Computed values

Q: What does HSE06 give for a neutral palladium-on-iron antisite defect (Pd_Fe) in a sheet of FePd2O6 (36-atom cell, from the pure elements) (remark: doubtful: it includes the strain energy of another functional's geometry)?
A: The formation energy is 2.24 eV.

Q: What does PET-OMat-S (machine-learned potential) give for a neutral missing selenium atom (v_Se) in a sheet of HfSeHBr (36-atom cell, from the pure elements)?
A: The formation energy is 2.89 eV.

Q: What does r2SCAN give for a neutral cobalt-on-phosphorus antisite defect (Co_P) in monoclinic CoP2O7 [C2] (30-atom cell, from the pure elements) (remark: doubtful)?
A: The formation energy is 6.38 eV.

Q: What does HSE06 give for a neutral missing tin atom (v_Sn) (next to 2 Ge and 2 Si) in monoclinic ordered Sn0.125Ge0.75Si0.125 [Cm] (32-atom cell, from the pure elements) (remark: doubtful: it includes the strain energy of another functional's geometry)?
A: The formation energy is 3.21 eV.

Q: What does SG4 give for a neutral missing aluminum atom (v_Al) (next to 8 Ag and 4 Al) in monoclinic Ag5Al3 [Cm] (32-atom cell, Ag-rich) (remark: doubtful: it includes the strain energy of another functional's geometry)?
A: The formation energy is 0.86 eV.

Q: What does r2SCAN give for a neutral missing molybdenum atom (v_Mo) (next to 5 Ge and 5 Si) in monoclinic Mo3Ge4Si2 [C2/m] (27-atom cell, from the pure elements)?
A: The formation energy is 3.21 eV.

Task: estimate the r²SCAN+SOC result for a neutral missing gallium atom (v_Ga) in hexagonal Mg3Pd2AuGa3 [P-62m] (27-atom cell, from the pure elements) (remark: doubtful: it includes the strain energy of another functional's geometry).
Answer: formation energy 1.11 eV

Task: estimate the MACE-MPA-0 (machine-learned potential) result for neutral interstitial oxygen (O_i) in trigonal cesium hexachloroplumbate(IV) [P-3] (27-atom cell, from the pure elements).
Answer: formation energy 0.42 eV

Q: What does LDA give for a neutral missing molybdenum atom (v_Mo) (next to 10 Mo and 4 Ta) in tetragonal TaMo2 [P4/mmm] (24-atom cell, Ta-rich) (remark: doubtful: it includes the strain energy of another functional's geometry)?
A: The formation energy is 3.70 eV.

Q: What does HSE06 give for a neutral carbon-on-nitrogen antisite defect (C_N) (site 1 of 4) in monoclinic Zr3Nb2CN4 [Cm] (30-atom cell, from the pure elements) (remark: doubtful: it includes the strain energy of another functional's geometry)?
A: The formation energy is 1.02 eV.

Q: What does r²SCAN+rVV10 give for a neutral missing cobalt atom (v_Co) in cubic NbCo2Cu [Fm-3m] (32-atom cell, from the pure elements)?
A: The formation energy is 1.00 eV.

Task: estimate the SevenNet-0 (machine-learned potential) result for neutral interstitial hydrogen (H_i) in tetragonal BaZnIn6 [P4/mmm] (32-atom cell, from the pure elements).
Answer: formation energy 0.52 eV

Task: estimate the r2SCAN result for a neutral In-on-Ag antisite in SrAg4In8 [C2/m] (26-atom cell, from the pure elements).
Answer: formation energy 0.51 eV

Task: estimate the HSE06 result for a neutral titanium-on-molybdenum antisite defect (Ti_Mo) (site 2 of 4) in a sheet of TiMo4S8Se2 (30-atom cell, from the pure elements) (remark: doubtful: it includes the strain energy of another functional's geometry).
Answer: formation energy -0.88 eV

Q: What does PBEsol give for a neutral Al-on-Nb antisite (next to 1 C and 3 N) in Nb3AlC2N2 [P3m1] (32-atom cell, from the pure elements)?
A: The formation energy is -0.62 eV.

Task: estimate the LDA result for a neutral Hg vacancy (site 2 of 2) in CdHg3S2Te2 [Amm2] (32-atom cell, from the pure elements) (remark: doubtful: it includes the strain energy of another functional's geometry).
Answer: formation energy 1.78 eV

Task: estimate the r2SCAN result for a neutral tungsten-on-tantalum antisite defect (W_Ta) (site 1 of 3) in orthorhombic Ta3NbW2Ru2 [Pmm2] (32-atom cell, from the pure elements).
Answer: formation energy 0.95 eV

Task: estimate the AM05 result for a neutral palladium-on-magnesium antisite defect (Pd_Mg) (next to 2 Ca, 9 Mg and 1 Pd) in triclinic CaMg11Pd [P-1] (26-atom cell, from the pure elements) (remark: doubtful: it includes the strain energy of another functional's geometry).
Answer: formation energy -1.14 eV

Task: estimate the MACE-MPA-0 (machine-learned potential) result for a neutral rhodium-on-iridium antisite defect (Rh_Ir) in tetragonal Ir4Rh5 [I4/mmm] (27-atom cell, Rh-rich).
Answer: formation energy -0.02 eV

Task: estimate the HSE06+D3(BJ) result for a neutral gallium-on-indium antisite defect (Ga_In) (site 3 of 3) in trigonal InGaSeTe [P3m1] (36-atom cell, from the pure elements) (remark: doubtful: it includes the strain energy of another functional's geometry).
Answer: formation energy -0.01 eV

Task: estimate the HSE06 result for a neutral missing nitrogen atom (v_N) in triclinic Hf6C3N2O [P-1] (36-atom cell, from the pure elements) (remark: doubtful: it includes the strain energy of another functional's geometry).
Answer: formation energy 3.29 eV

Q: What does r2SCAN give for a neutral Hf vacancy in Hf3Zr3In [P63/m] (28-atom cell, from the pure elements)?
A: The formation energy is 2.24 eV.

Q: What does r2SCAN give for a neutral Ti vacancy (next to 1 Sn and 11 Ti) in Ti8Sn [I4/mmm] (27-atom cell, Sn-rich)?
A: The formation energy is 2.45 eV.

Q: What does r²SCAN+SOC give for a neutral missing gallium atom (v_Ga) in hexagonal Zr4AuGaN2 [P-6m2] (32-atom cell, from the pure elements) (remark: doubtful: it includes the strain energy of another functional's geometry)?
A: The formation energy is 2.96 eV.

Task: estimate the vdW-DF-C09 result for a neutral missing gold atom (v_Au) (5-fold site) in tetragonal Sr2Au3AgGa4 [P-4m2] (30-atom cell, from the pure elements) (remark: doubtful: it includes the strain energy of another functional's geometry).
Answer: formation energy 1.54 eV

Task: estimate the HSE06 result for a neutral missing indium atom (v_In) (site 6 of 6) in monoclinic In6GaAs5Sb2 [Cm] (42-atom cell, from the pure elements) (remark: doubtful: it includes the strain energy of another functional's geometry).
Answer: formation energy 1.89 eV

Task: estimate the PBEsol result for a neutral copper-on-nickel antisite defect (Cu_Ni) in trigonal HfNiCuIn [P-3m1] (32-atom cell, from the pure elements).
Answer: formation energy 0.43 eV

Task: estimate the SevenNet-0 (machine-learned potential) result for a neutral molybdenum-on-chromium antisite defect (Mo_Cr) in cubic Mo3Cr [Pm-3n] (32-atom cell, Mo-rich).
Answer: formation energy -0.13 eV

Task: estimate the r2SCAN result for a neutral gold-on-zinc antisite defect (Au_Zn) in hexagonal CaAu6Zn6 [P6/mmm] (39-atom cell, from the pure elements).
Answer: formation energy 0.16 eV

Task: estimate the r²SCAN+D4 result for a neutral missing indium atom (v_In) (next to 4 N) in trigonal In4N2PAs [P3m1] (32-atom cell, from the pure elements).
Answer: formation energy 4.71 eV

Task: estimate the PBEsol result for a neutral missing oxygen atom (v_O) (site 1 of 3) in monoclinic Sr3IrO6 [P21/c] (40-atom cell, from the pure elements) (remark: not the ground state).
Answer: formation energy 2.90 eV

Q: What does r²SCAN+SOC give for a neutral Al-on-Cu antisite in Pt4Cu2Al9 [P-1] (30-atom cell, from the pure elements) (remark: doubtful: it includes the strain energy of another functional's geometry)?
A: The formation energy is 1.26 eV.